First-principles data

RaI3Br (P1) by PET-MAD-S 1.6 (machine-learned potential) → elastic-constant Debye temperature T_D 98.78 K
ZrPt₄Pd (Cmcm) by DFT (PBEsol) → elastic-constant Debye temperature T_D 313.6 K
ZrTiN (Pmn21) by DFT (PBEsol) → elastic-constant Debye temperature T_D 570.3 K
SrNi₂ZnF₈ (Cmmm) by DFT (PBEsol) → elastic-constant Debye temperature T_D 359.1 K